Simulation summary

tetragonal AlInP2(112) [zincblende (110)] with a Nowotny–Juza LiZnN(110) overlayer, coincidence cell 2 / r2SCAN+rVV10 with HSE06 band edges / VBM of LiZnN relative to AlInP2 0.822 eV / CBM of LiZnN relative to AlInP2 0.534 eV
Th3Ge2 in P4/mbm / DFT (r2SCAN) / net magnetic moment μ 0.00 μB per atom
M-GdNbO4(010)/rhombohedral Bi2Te2S(0001) interface / r2SCAN+rVV10 / work of interfacial separation 0.320 J/m^2 / minimum atom–atom distance between film and substrate 3.18 Å / interface dipole 0.148 eV
3C-Ag(110)/rhombohedral KDyS2(10-14) interface / r2SCAN+rVV10 / minimum atom–atom distance between film and substrate 2.58 Å / interface dipole 1.26 eV